Calculated properties

Formula; Symmetry; Case; Theory; Remark; Result
Zr₄Ti₇VMo₄; I4mm; close pair; r2SCAN+D3(BJ)-ATM+SOC; doubtful: it includes the strain energy of another functional's geometry; energy of the pair relative to the two isolated defects 0.114 eV
Ag₂GaS₃; Cc; As_S (site 3 of 3), 1 in 24; DFT-LDA; -; electronic DOS in a window of about ±0.4 eV centered on the Fermi energy 0.517 states/eV per atom
trichromium dicarbide; Cmcm; (1 1 0) surface plane, 10.7 Å film; r2SCAN meta-GGA; -; "average nearest-neighbor distance ⟨dNN⟩ 1.929 Å; slab thickness between the outermost nuclei 9.468 Å; closest atom–atom distance 1.865 Å"
Ta₂Pd₁₈In₃Ga; I4/mmm; -; r2SCAN meta-GGA; -; V/N 15.5 Å^3/atom